{"formula": "(1 0 1)-oriented TmRuP surface", "sg": "#62", "xc": "r²SCAN", "remark": "on (101), next to P, Ru and Tm", "energy of dissociatively adsorbed N2 with adjacent fragments, using the r²SCAN functional [eV]": -0.29}
{"formula": "(1 1 0)-oriented Fe2IrGa surface", "sg": "#216", "xc": "r²SCAN", "remark": "on (110), next to Fe and Ga", "energy of dissociatively adsorbed N2 with adjacent fragments, using the r²SCAN functional [eV]": -0.13}
{"formula": "BaAuAs", "sg": "P63/mmc", "case": "(10-12) surface", "xc": "r²SCAN", "remark": "on (10−12), next to As, Au and Ba", "energy of dissociatively adsorbed N2 with adjacent fragments, using the r²SCAN functional [eV]": 1.80}
{"formula": "(0 0 1)-oriented Ba3Al2Si2 surface", "sg": "#71", "xc": "r²SCAN", "remark": "on (001), next to Al, Ba and Si", "energy of dissociatively adsorbed N2 with adjacent fragments, using the r²SCAN functional [eV]": -2.36}
{"formula": "(0001)-oriented Zr2Al3C4 surface", "sg": "#194", "xc": "r²SCAN", "remark": "on the Al side of (0001), next to Al, C and Zr", "energy of dissociatively adsorbed N2 with adjacent fragments, using the r²SCAN functional [eV]": 0.10}
{"formula": "(0001)-oriented Hf2Al3C4 surface", "sg": "#194", "xc": "r²SCAN", "remark": "on the Al side of (0001), next to Al, C and Hf", "energy of dissociatively adsorbed N2 with adjacent fragments, using the r²SCAN functional [eV]": -0.27}
{"formula": "(1 3 1)-oriented MnFeB3 surface", "sg": "#63", "xc": "r²SCAN", "remark": "on (131), next to B, Fe and Mn", "energy of dissociatively adsorbed N2 with adjacent fragments, using the r²SCAN functional [eV]": -0.31}
{"formula": "(01-11)-oriented Mo2Ga surface", "sg": "#164", "xc": "r²SCAN", "remark": "on (01−11), next to Ga and Mo", "energy of dissociatively adsorbed N2 with adjacent fragments, using the r²SCAN functional [eV]": -1.93}
{"formula": "Nb6PdGa", "sg": "Pm-3", "case": "(100) surface", "xc": "r²SCAN", "remark": "on the Nb side of (100), next to Ga and Nb", "energy of dissociatively adsorbed N2 with adjacent fragments, using the r²SCAN functional [eV]": -3.44}
{"formula": "(0 0 1)-oriented Tm4PtGe3 surface", "sg": "#25", "xc": "r²SCAN", "remark": "on the second side of (001), next to Ge and Tm", "energy of dissociatively adsorbed N2 with adjacent fragments, using the r²SCAN functional [eV]": -1.44}